{"formula": "monoclinic GdBrF₂", "sg": "P2₁/m", "xc": "r2SCAN+U, at the ground state's structure", "estimated depth of Ce³⁺'s 5d level below the conduction band [eV]": 0.51}
{"formula": "beta-barium tetraborate", "xc": "r2SCAN+U, at the ground state's structure", "estimated depth of Ce³⁺'s 5d level below the conduction band [eV]": 3.31}